TaW3NiSi7 (Pmm2) by PBEsol => density of states within about 0.4 eV of the Fermi energy 0.514 states/eV per atom
Ga₃Y (I4/mmm, #139) by HSE06 => density of states within about 0.4 eV of the Fermi energy 0.403 states/eV per atom
GaNi₉Sc₂ (P4/mmm, #123), +2.4% (001) biaxial strain by HSE06 (remark: doubtful: the cells may be in different spin or electronic states, so their differences needn't come from the stated change) => density of states within about 0.4 eV of the Fermi energy 0.259 states/eV per atom, spin polarization near the Fermi level -35.22 %, largest local spin magnetic moment μ_spin 0.778 Bohr magnetons, total energy per atom referenced to zero strain 3.275 meV/atom, average in-plane stress (tensile positive) 4.441 GPa
La5Nb2O12 (C2/m), +2.25% uniaxial strain along [100] by PBEsol => density of states within about 0.4 eV of the Fermi energy 0.102 states/eV per atom, total energy per atom referenced to zero strain 3.880 meV/atom, uniaxial stress (+ tensile, − compressive) 3.703 GPa
As₂BaO₈V (C2/m, #12), -0.5% (001) biaxial strain by PBEsol => density of states within about 0.4 eV of the Fermi energy 0.224 states/eV per atom, spin polarization near the Fermi level 95.98 %, largest local spin magnetic moment μ_spin 0.745 Bohr magnetons, total energy per atom referenced to zero strain 0.415 meV/atom, average in-plane stress (tensile positive) -0.753 GPa
Cr₆Zr₇ (R3̄m, #166), at the lattice parameters of Ta₇Cr₆ by r2SCAN => density of states within about 0.4 eV of the Fermi energy 0.994 states/eV per atom
AlPd₆Sb (Cmmm, #65) by N12 => density of states within about 0.4 eV of the Fermi energy 0.472 states/eV per atom
GaMn₂Ru (P4/mmm, #123), 4 GPa by r2SCAN => density of states within about 0.4 eV of the Fermi energy 0.466 states/eV per atom, largest local spin magnetic moment μ_spin 3.543 Bohr magnetons
Co₆Si₄Ta (P6̄m2, #187) by r2SCAN => density of states within about 0.4 eV of the Fermi energy 0.718 states/eV per atom
Co₉Fe₂Pd (P3m1, #156), uniaxial [0001] strain of +1% by PBEsol (remark: doubtful) => density of states within about 0.4 eV of the Fermi energy 1.075 states/eV per atom
Ga3Al3N4P2 (P3m1) by HSE06 => density of states within about 0.4 eV of the Fermi energy 0.024 states/eV per atom
TiWS3Se (P3m1) by HSE06+D3(BJ) => density of states within about 0.4 eV of the Fermi energy 0.147 states/eV per atom